Computed values

DFT (PBEsol) predicts that triclinic BaCu2TiO3Se (P1) has a shear modulus (VRH average) of 15.83 GPa, an aggregate Young's modulus Y (VRH) of 43.05 GPa, a Voigt-Reuss-Hill Poisson ratio ν_VRH of 0.360, an aggregate compressional wave velocity VP of 3.629 km s⁻¹ and a transverse sound velocity vt of the polycrystalline aggregate of 1.697 km s⁻¹.
PET-OMAD-S (machine-learned potential) predicts that rhombohedral AuSn2Sb (R-3m) has a shear modulus (VRH average) of 21.09 GPa, an aggregate Young's modulus Y (VRH) of 57.19 GPa, a C11 of 95.38 GPa, a C12 of 43.78 GPa, a C13 of 58.62 GPa and a C33 of 83.03 GPa.
DFT (PBEsol) predicts that cubic CaSi2 (P4332) has a shear modulus (VRH average) of 21.38 GPa, an aggregate Young's modulus Y (VRH) of 58.01 GPa, a C11 of 79.25 GPa, a C12 of 61.69 GPa, a C44 of 38.19 GPa and a Voigt-Reuss-Hill Poisson ratio ν_VRH of 0.357.
MACE-MPA-0 (machine-learned potential) gives IrNiCuAl (F-43m) a shear modulus (VRH average) of 55.43 GPa, an aggregate Young's modulus Y (VRH) of 152.1 GPa, a C11 of 222.1 GPa, a C12 of 185.2 GPa, a C44 of 111.0 GPa and a Voigt-Reuss-Hill Poisson ratio ν_VRH of 0.372.
PET-OMat-S (machine-learned potential) gives Al3TiRh4 (P4/mmm) a shear modulus (VRH average) of 72.86 GPa, an aggregate Young's modulus Y (VRH) of 193.7 GPa, a C11 of 294.2 GPa, a C12 of 106.8 GPa, a C13 of 170.2 GPa and a C33 of 216.8 GPa.
DFT (PBEsol) predicts that cubic KNaSe (F-43m) has a shear modulus (VRH average) of 7.85 GPa, an aggregate Young's modulus Y (VRH) of 20.90 GPa, a frequency of the highest optical mode at Γ in the computed cell of 185.6 cm^-1, a formation energy referenced to the Fm-3m phases of Na2Se and K2Se of 46.06 meV/atom, a Voigt-Reuss-Hill Poisson ratio ν_VRH of 0.332 and an aggregate compressional wave velocity VP of 3.556 km s⁻¹.
PET-OMat-S (machine-learned potential) predicts that orthorhombic LaPdGa (Imm2) has a shear modulus (VRH average) of 16.48 GPa, an aggregate Young's modulus Y (VRH) of 45.81 GPa, a Voigt-Reuss-Hill Poisson ratio ν_VRH of 0.390, an aggregate compressional wave velocity VP of 3.428 km s⁻¹, a transverse sound velocity vt of the polycrystalline aggregate of 1.457 km s⁻¹ and a θD from elastic constants of 173.8 K.
DFT (PBEsol) gives hexagonal KCuTe (P63/mmc) a shear modulus (VRH average) of 20.56 GPa, an aggregate Young's modulus Y (VRH) of 51.14 GPa, a C11 of 93.45 GPa, a C12 of 35.54 GPa and a C13 of 11.68 GPa.
DFT (PBEsol) predicts that trigonal BaTa2S6 (P-31m) has a shear modulus (VRH average) of 9.07 GPa, an aggregate Young's modulus Y (VRH) of 25.23 GPa, a C11 of 90.71 GPa, a C12 of 55.09 GPa and a C13 of 22.77 GPa.
PET-OMat-S (machine-learned potential) predicts that monoclinic Cs3RbPd2Te4 (C2) has a shear modulus (VRH average) of 7.74 GPa, an aggregate Young's modulus Y (VRH) of 20.70 GPa, a frequency of the highest optical mode at Γ in the computed cell of 186.1 cm^-1, a formation energy referenced to the Immm phases of Cs2PdTe2 and Rb2PdTe2 of 2.639 meV/atom, a Voigt-Reuss-Hill Poisson ratio ν_VRH of 0.337 and an aggregate compressional wave velocity VP of 2.471 km s⁻¹.
PET-OMat-S (machine-learned potential) predicts that triclinic Ga3Al2Bi4Sb (P1) has a shear modulus (VRH average) of 22.24 GPa, an aggregate Young's modulus Y (VRH) of 55.41 GPa, a frequency of the highest optical mode at Γ in the computed cell of 274.0 cm^-1, a formation energy referenced to the C2 phases of Ga3Al2Sb5 and Ga3Al2Bi5 of 4.113 meV/atom, a Voigt-Reuss-Hill Poisson ratio ν_VRH of 0.246 and an aggregate compressional wave velocity VP of 3.276 km s⁻¹.
SevenNet-l3i5 (machine-learned potential) gives rhombohedral TaNbCo3Ag (R3m) a shear modulus (VRH average) of 42.63 GPa, an aggregate Young's modulus Y (VRH) of 117.1 GPa, a C11 of 246.8 GPa, a C12 of 132.3 GPa, a C13 of 98.07 GPa and a C33 of 236.6 GPa.